Computed values

Formula, Space group, Functional, Remark, Result
stannite CuInS₄Zn₂, -, r2SCAN+rVV10, no self-trapped carrier was found, hole self-trapping energy 0.00 eV
orthorhombic BaCuS₃Y, #63, r²SCAN, no self-trapped carrier was found, hole self-trapping energy 0.00 eV
AgBSe2, I-42d, r²SCAN, no self-trapped carrier was found, hole self-trapping energy 0.00 eV
tetragonal OPrSbZn, #129, r²SCAN, no self-trapped carrier was found, hole self-trapping energy 0.00 eV
wurtzite AlN, P63mc, r²SCAN, no self-trapped carrier was found, hole self-trapping energy 0.00 eV
chalcopyrite lithium aluminum ditelluride, -, r2SCAN+rVV10, no self-trapped carrier was found, hole self-trapping energy 0.00 eV
aluminate sodalite Al₆Cd₄O₁₂Te, -, r²SCAN, -, hole self-trapping energy 0.72 eV; depth of the self-trapped hole's level 2.05 eV
triclinic F₇GaLi₄, #2, r2SCAN+rVV10, -, hole self-trapping energy 2.248 eV; depth of the self-trapped hole's level 4.84 eV
hexagonal MgMoN₂, #194, r²SCAN, no self-trapped carrier was found, hole self-trapping energy 0.00 eV
monoclinic Cu₂S₃SeSiZn, #8, r²SCAN, no self-trapped carrier was found, hole self-trapping energy 0.00 eV
lithium niobite (LiNbO₂), -, r²SCAN, no self-trapped carrier was found, hole self-trapping energy 0.00 eV
orthorhombic LiNaTe, #62, r²SCAN, no self-trapped carrier was found, hole self-trapping energy 0.00 eV
keutschite (AgAsCu₂S₄), -, r²SCAN, no self-trapped carrier was found, hole self-trapping energy 0.00 eV
orthorhombic BaMg₂O₃, #36, r²SCAN, -, hole self-trapping energy 0.552 eV; depth of the self-trapped hole's level 1.49 eV
monoclinic O₆Si₂Zr, #15, r²SCAN, -, hole self-trapping energy 1.165 eV; depth of the self-trapped hole's level 2.85 eV
Al2SbP, P-4m2, r2SCAN+rVV10, no self-trapped carrier was found, hole self-trapping energy 0.00 eV
CuZn2InSe4, I-42m, r²SCAN, no self-trapped carrier was found, hole self-trapping energy 0.00 eV
monoclinic Ca₂MgWO₆ (calcium magnesium tungstate), #14, r²SCAN, -, hole self-trapping energy 0.85 eV; depth of the self-trapped hole's level 2.23 eV
monoclinic AsCuIn₂Te₂, #9, r²SCAN, no self-trapped carrier was found, hole self-trapping energy 0.00 eV
tetragonal AsB₂P, #122, r²SCAN, no self-trapped carrier was found, hole self-trapping energy 0.00 eV
orthorhombic Cu₂GeSe₄Sr, #40, r²SCAN, no self-trapped carrier was found, hole self-trapping energy 0.00 eV
monoclinic ordered CuGaSe₀.₅S₁.₅, #5, r²SCAN, no self-trapped carrier was found, hole self-trapping energy 0.00 eV
monoclinic HgH₁₀C₆O₂, #14, r2SCAN+rVV10, no self-trapped carrier was found, hole self-trapping energy 0.00 eV
Sr2VN3, C2/c, r2SCAN+rVV10, no self-trapped carrier was found, hole self-trapping energy 0.00 eV
rutile (titania), -, r2SCAN+rVV10, no self-trapped carrier was found, hole self-trapping energy 0.00 eV
monoclinic B₄C (tetraboron carbide), #8, r2SCAN+rVV10, no self-trapped carrier was found, hole self-trapping energy 0.00 eV
tetragonal GeS₂ (germanium(IV) sulfide), #137, r2SCAN+rVV10, no self-trapped carrier was found, hole self-trapping energy 0.00 eV
monoclinic GaLiN₂Sr, #14, r²SCAN, -, hole self-trapping energy 0.029 eV; depth of the self-trapped hole's level 0.44 eV
tetragonal AlCuHg₂S₄, #121, r²SCAN, -, hole self-trapping energy 0.03 eV; depth of the self-trapped hole's level 0.21 eV
rhombohedral InSnTe, #166, r2SCAN+rVV10, no self-trapped carrier was found, hole self-trapping energy 0.00 eV
orthorhombic BaZnOS (barium zinc oxysulfide), #63, r²SCAN, no self-trapped carrier was found, hole self-trapping energy 0.00 eV
wurtzite-derived orthorhombic zinc tin nitride, #33, r²SCAN, no self-trapped carrier was found, hole self-trapping energy 0.00 eV